Calculations on Na1 Sn1 (I213) with DFT (r2SCAN) yield a density of 4.47 g/cc, a ΔE vs. competing phases of 21 meV per atom and a cohesive energy E_c of 2.41 eV per atom.
With DFT (r2SCAN), we obtain for Ga2 Rh3 Sr1 (P6/mmm) a density of 8.40 g/cc, a ΔE vs. competing phases of -32 meV per atom, a cohesive energy E_c of 4.67 eV per atom and a DOS(E_F) of 0.44 per eV per atom.
With DFT (r2SCAN), we obtain for Na3SeF (Pm-3m) a density of 3.09 g/cc, a ΔE vs. competing phases of 17 meV per atom and a cohesive energy E_c of 3.25 eV per atom.
With DFT (r2SCAN), we obtain for B6 La1 Tc1 V1 (Imm2) a density of 6.39 g/cc, a ΔE vs. competing phases of 44 meV per atom, a cohesive energy E_c of 6.38 eV per atom and a DOS(E_F) of 0.39 per eV per atom.
With DFT (r2SCAN), we obtain for NaPd3H4 (Cmmm) a density of 7.86 g/cc, a ΔE vs. competing phases of 78 meV per atom, a cohesive energy E_c of 2.98 eV per atom and a DOS(E_F) of 0.15 per eV per atom.
With DFT (r2SCAN), we obtain for C1 N1 Ti2 (P4/mmm) a density of 5.14 g/cc, a ΔE vs. competing phases of 0 meV per atom and a DOS(E_F) of 0.31 per eV per atom.
Calculations on Ge3 Pb1 Se4 (R3m) with vdW-DF3-opt2 yield a density of 6.30 g/cc and a ΔE vs. competing phases of 26 meV per atom.
Calculations on Cs2 F6 In1 Tl1 (Fm-3m) with DFT (r2SCAN) yield a density of 5.49 g/cc, a ΔE vs. competing phases of -8 meV per atom and a cohesive energy E_c of 3.88 eV per atom.
With r2SCAN+rVV10, we obtain for Au2 Br3 Cl1 Zn1 (Ima2) a density of 6.27 g/cc, a ΔE vs. competing phases of 105 meV per atom and a cohesive energy E_c of 2.63 eV per atom.
With DFT (PBEsol), we obtain for Nb3 Re1 (Fm-3m) a density of 11.67 g/cc and a DOS(E_F) of 0.62 per eV per atom.
Calculations on Ir2 Ta1 Zn1 (Fm-3m) with DFT (PBE) yield a density of 17.08 g/cc, a ΔE vs. competing phases of 89 meV per atom, a cohesive energy E_c of 6.40 eV per atom and a DOS(E_F) of 1.14 per eV per atom.
With DFT (r2SCAN), we obtain for PdH (R3m) a density of 10.22 g/cc, a ΔE vs. competing phases of 49 meV per atom, a cohesive energy E_c of 3.28 eV per atom and a DOS(E_F) of 0.22 per eV per atom. In experiments on PdH (Fm-3m), the cohesive energy is 3.29 eV per atom.
Calculations on MgZnGeSe4 (I-4) with r2SCAN+rVV10 yield a density of 4.45 g/cc, a ΔE vs. competing phases of 36 meV per atom and a cohesive energy E_c of 3.38 eV per atom.
Calculations on Li2 Pt1 Sn1 (F-43m) with DFT (r2SCAN) yield a density of 8.67 g/cc, a ΔE vs. competing phases of -57 meV per atom and a DOS(E_F) of 0.32 per eV per atom.
With r2SCAN+rVV10, we obtain for K2ZnO2 (Ibam) a density of 3.56 g/cc, a ΔE vs. competing phases of -19 meV per atom and a cohesive energy E_c of 3.37 eV per atom. In the lab, it shows a density of 3.45 g/cm³ (single crystal, X-ray density).
Calculations on Al2 Li3 Nb3 O12 (R3) with DFT (LDA) yield a density of 4.70 g/cc.
Calculations on Ni3Sn-type LaAl3 (P63/mmc) with r2SCAN+rVV10 yield a density of 4.11 g/cc, a ΔE vs. competing phases of -23 meV per atom, a cohesive energy E_c of 4.34 eV per atom and a DOS(E_F) of 0.34 per eV per atom. As measured, it has a density of 4.12 g/cm³ (X-ray density).
With r2SCAN+rVV10, we obtain for indium oxide hydroxide (Pmn21) a density of 6.18 g/cc, a ΔE vs. competing phases of -10 meV per atom and a cohesive energy E_c of 4.30 eV per atom. As measured, it has a density of 6.25 g/cm³ (X-ray density).
With r2SCAN+rVV10, we obtain for I1 Sn2 (P-3m1) a density of 4.94 g/cc, a ΔE vs. competing phases of 103 meV per atom, a cohesive energy E_c of 2.95 eV per atom and a DOS(E_F) of 0.01 per eV per atom.
Calculations on Au1 B4 Cu3 Se8 (P-4) with r2SCAN+rVV10 yield a density of 6.39 g/cc, a ΔE vs. competing phases of 89 meV per atom and a cohesive energy E_c of 4.06 eV per atom.
With DFT (r2SCAN), we obtain for Sc2MoC2N (P63/mmc) a density of 5.55 g/cc, a ΔE vs. competing phases of 14 meV per atom, a cohesive energy E_c of 6.64 eV per atom and a DOS(E_F) of 0.58 per eV per atom.
With DFT (r2SCAN), we obtain for SmBiB2O6 (P-1) a density of 6.72 g/cc and a ΔE vs. competing phases of 16 meV per atom.
Calculations on F6 Hg3 Sn1 (P-1) with r2SCAN+rVV10 yield a density of 8.13 g/cc and a cohesive energy E_c of 3.04 eV per atom.
With DFT (r2SCAN), we obtain for nickel(III) fluoride (R-3) a density of 4.52 g/cc, a ΔE vs. competing phases of -109 meV per atom and a cohesive energy E_c of 3.77 eV per atom.